Simulation summary

amorphous Ga2O3, O atom (bonded to 3 Ga; 3.17 Å from the defect) at interstitial H (charge -1; as a hydroxyl; nearest metals Ga at 2.4 Å, Ga at 2.5 Å, Ga at 2.5 Å, Ga at 2.6 Å and Ga at 2.7 Å); LAK on r2SCAN geometries (remark: such values missed their lab check; a learned potential made the glass; metals trap two of the electrons, and in HSE06 such forms are almost never as stable as charge +1; includes a lasting rearrangement of the glass); C_Q(¹⁷O) 4.76 MHz
a-InGaZnO4 cooled at a rate of 3 × 10¹² K/s, O atom (bonded to 2 In, 1 Ga and 1 Zn at 1.85 to 2.52 Å), defect-free, quenched sample 8; r2SCAN with semicore states (remark: such values missed their lab check; a learned potential made the glass); C_Q(¹⁷O) 3.21 MHz
amorphous indium-gallium oxide (3:1 In:Ga), O atom (bonded to 3 In and 1 Ga at 2.09 to 2.24 Å), defect-free, quenched sample 3; DFT (r2SCAN) (remark: such values missed their lab check; a learned potential made the glass; the sign means little, as η is near 1); C_Q(¹⁷O) -1.75 MHz; asymmetry parameter of the nuclear quadrupole interaction 0.91
non-crystalline In–Ga–Zn oxide with [In]:[Ga]:[Zn] = 4:2:3, O atom (bonded to 2 In and 1 Zn; 2.84 Å from the defect) at an O vacancy (charge 0; the missing O was bonded to 2 In and 2 Zn; nearest metals In at 1.7 Å, In at 2.2 Å, Zn at 2.2 Å, Zn at 2.6 Å and In at 3.4 Å); DFT (r2SCAN) (remark: such values missed their lab check; a learned potential made the glass); C_Q(¹⁷O) 6.16 MHz; asymmetry parameter of the nuclear quadrupole interaction 0.25
amorphous In-Ga-Zn oxide (In:Ga:Zn = 1:2:1), O atom (bonded to 2 Ga and 1 Zn at 1.79 to 2.01 Å), defect-free, quenched sample 3; DFT (r2SCAN) (remark: such values missed their lab check; a learned potential made the glass); C_Q(¹⁷O) 4.98 MHz; asymmetry parameter of the nuclear quadrupole interaction 0.65
non-crystalline In–Ga–Zn oxide with [In]:[Ga]:[Zn] = 1:1:2, O atom (bonded to 1 In and 3 Zn at 1.93 to 2.11 Å), defect-free, quenched sample 2; HSE06 on r2SCAN geometries (remark: such values missed their lab check; a learned potential made the glass); C_Q(¹⁷O) 2.43 MHz
non-crystalline In–Ga–Zn oxide with [In]:[Ga]:[Zn] = 4:1:1, O atom (bonded to 2 In and 1 Ga; 3.07 Å from the defect) at interstitial H (charge -1; as a hydroxyl; nearest metals Ga at 2.4 Å, In at 2.6 Å, In at 2.7 Å, In at 2.8 Å and In at 3.2 Å); HSE06 on r2SCAN geometries (remark: such values missed their lab check; a learned potential made the glass; metals trap two of the electrons, and in HSE06 such forms are almost never as stable as charge +1; includes a lasting rearrangement of the glass); C_Q(¹⁷O) 5.97 MHz